DFT results

With r2SCAN with spin–orbit coupling, we obtain for Zn2Pt3O8 in C2/m, No. 12 a σ/τ (undoped, 900 K) of 0.00089 ×10¹⁸ per Ω m s.
With HSE06 with spin–orbit coupling, we obtain for conduction electrons in WMoS4 in P-6m2, No. 187 a Seebeck coefficient at 900 K and a carrier concentration of 1e+18 cm⁻³ of -704 uV/K, a Seebeck coefficient at 900 K and a carrier concentration of 1e+19 cm⁻³ of -507 uV/K, a Seebeck coefficient at 900 K and a carrier concentration of 1e+20 cm⁻³ of -314 uV/K and a Seebeck coefficient at 900 K and a carrier concentration of 1e+21 cm⁻³ of -147 uV/K.